{"formula": "CuAu-type In0.5Ga0.5As", "case": "Ti_Ga, chemically ordered alloy, most stable configuration at every charge state", "xc": "r2SCAN", "remark": "not checked against measurements", "lowest principal value of the elastic dipole tensor for q = +1, E_F = E_VBM (positive = expansive) [eV]": -0.6, "elastic dipole tensor, middle principal component, q = +1, E_F at VBM, positive if the defect expands the lattice [eV]": 3.2, "most positive principal value of the elastic dipole tensor for charge state +1, Fermi level pinned at the VBM (positive for an expansive defect) [eV]": 3.2}
{"formula": "dissociative electron capture by gaseous SnCl3I to give SnCl2I⁻ and atomic chlorine", "xc": "PBE0-D3(BJ)//ωB97X-D3(BJ)", "remark": "not checked against measurements", "thermodynamic energy threshold E_thr at 0 K [eV]": -0.50}
{"formula": "unmodified WO3(001) in the monoclinic phase", "case": "ordered monolayer of the amine C4H11N (R-NH2 → RNH2*, R = butyl)", "xc": "r²SCAN+rVV10 on rev-vdW-DF2 geometries", "remark": "not checked against measurements; a small difference, which magnifies errors", "differential reaction energy per molecule from 1.84 to 3.69 molecules/nm² (negative = favorable) [eV]": -1.9}
{"formula": "dried a-SiO2 with strained, exposed Si sites and 1.4 free OH/nm²", "case": "reaction O-H* + HfCl4 → O-HfCl3* + HCl, 1.45 nm² supercell", "xc": "rev-vdW-DF2//r²SCAN+rVV10", "remark": "r2SCAN+rVV10 missed its lab check on barriers; a lower path may exist; one patch of a glass that a learned potential made; the slab has a lower form", "E_a from the adsorbed state [eV]": 0.79, "saddle-point energy relative to the isolated reactants [eV]": -0.21}